DFT results

formula	space group	system	measured	functional	surface formation energy [J m⁻²]
V$_6$PtGa	#200	(110) face, a half-occupied layer of V termination above 2 V and PtGa	-	r2SCAN	2.71
La$_3$B$_2$N$_4$	#71	(100) face, La$_3$B$_2$N$_4$ termination above La$_3$B$_2$N$_4$	-	r2SCAN	1.23
EuAuIn$_2$	#63	(010) face, Eu termination above 2 In	-	r2SCAN	0.71
CaPtF$_6$ (calcium hexafluoroplatinate)	#163	(11$\bar{2}$0) face, F termination above 2 F	-	r2SCAN	0.41
C$_7$H$_6$CuMo$_2$N$_4$O$_7$	#2	(102) face, O (out of OH) termination above O, O, H (out of OH) and MoC$_3$OH$_3$	-	r2SCAN+rVV10	0.23
Ca$_2$SnSe$_3$	#71	(103) face, Ca$_2$SnSe$_3$ termination above Ca$_2$SnSe$_3$	-	r2SCAN+rVV10	0.47
YMoN$_3$	#15	(010) face, 2 N termination above Y	-	r2SCAN	1.14
Na$_3$LiP$_2$O$_7$	#20	(110) face, Na termination above O (out of LiO), Li (out of LiO), O and NaPO	-	r2SCAN	0.61
CdBeS2	Pmc21	(010) surface, ending in Cd over S	-	r2SCAN	0.57
L10-ordered MnGa	-	(100) face, a half-occupied layer of Ga termination above Mn	-	r2SCAN	1.45
CaNiSi$_2$O$_6$	#15	(010) face, a half-occupied layer of O termination above Ca	-	r2SCAN+U	1.08
EuMgPb	#62	(100) face, Eu termination above Mg	-	r2SCAN	0.74
thortveitite-type lutetium pyrosilicate	-	(111) face, O termination above LuO	-	r2SCAN	1.40
Be (beryllium)	#194	(0001) face, Be termination above Be	Be (hcp, P63/mmc): mean surface energy 1 J/m²	r2SCAN	1.80
YZnPO	R-3m	(0001) surface, ending in Zn over P	-	r2SCAN	0.54
CoPdP	#129	(001) face, Pd termination above P	-	r2SCAN	1.47
La$_3$BiSe$_6$	#36	(010) face, Bi termination above 3 Se and 3 La	-	r2SCAN+rVV10	0.70
NdFeO3	Pnma	(001) surface, ending in 2 O over O	-	r2SCAN+U	1.43
Sr$_2$Bi	#139	(101) face, a half-occupied layer of Sr termination above Sr and Bi	-	r2SCAN+rVV10	0.60
YBiO$_4$	#13	(001) face, O termination above O and YBi	-	r2SCAN	1.46
zinc silicate phase II	-	(101) face, a half-occupied layer of Zn termination above Zn and O	-	r2SCAN	1.15
MnNi$_2$Al$_3$	#123	(100) face, a half-occupied layer of Al termination above MnNi$_2$	-	r2SCAN	2.23
NiAs-type cobalt(II) selenide	-	(10$\bar{1}$1) face, a half-occupied layer of Co termination above Se	-	r2SCAN	0.68
In7GaO12	C2/c	(21-1) surface, ending in 3 O over 2 O	-	r2SCAN	0.97